DFT results

According to TASK, near-interface oxygen vacancy in a-Al2O3/a-SiO2 (3.2 Å into the amorphous Al2O3 from interface 2, at a site bonded to 3 Al) (remark: one site in one model; the glass itself may hold the carrier; the same calculation in HSE06 missed its lab check) has an ε(0/-1) − E_VBM, a-Al2O3 of 5.42 eV.